Calculated properties

With r2SCAN, we obtain for Li₂ZrBr₄Cl₂ (C2/c) an energy of formation of -1.8 eV per atom.
With r2SCAN, we obtain for MgRh₂Bi (Fm-3m) an energy of formation of -0.3 eV per atom.
With r²SCAN+U, we obtain for VReF₆ (P4/m) an energy of formation of -2.5 eV per atom.
With r2SCAN, we obtain for V2Be2SiB (Cmcm) an energy of formation of -0.4 eV per atom.
Calculations on MgSn₂F₆ (P2₁/c) with r2SCAN yield an energy of formation of -2.9 eV per atom.
With r2SCAN, we obtain for Ba₅HgSb₃ (P6₃/mcm) an energy of formation of -1.1 eV per atom.
With HSEsol, we obtain for SrBe2P2 (I4/mcm) an energy of formation of -0.7 eV per atom.
With r2SCAN, we obtain for Cs₃Au₃As₂ (Cmce) an energy of formation of -0.6 eV per atom.
With HSE06, we obtain for Tl₂Au₄S₃ (Pmmn) an energy of formation of -0.3 eV per atom.
With r2SCAN, we obtain for Mg₂TaNi₃ (P-3m1) an energy of formation of -0.1 eV per atom.
With r2SCAN, we obtain for CsBiF4 (R-3m) an energy of formation of -2.7 eV per atom.
Calculations on Nb2I5Cl (Pmmn) (no spin) with r²SCAN+D4 yield an energy of formation of -0.7 eV per atom.
Calculations on LiRhSiO₄ (Imma) with r2SCAN yield an energy of formation of -2.1 eV per atom.
With r2SCAN, we obtain for Y₄Ni₄Si₇ (Cmcm) an energy of formation of -0.8 eV per atom.
Calculations on PtGaSi (F-43m) with PBE yield an energy of formation of -0.5 eV per atom.
Calculations on PaMn₂P₂ (Pnma) with r2SCAN yield an energy of formation of -0.8 eV per atom.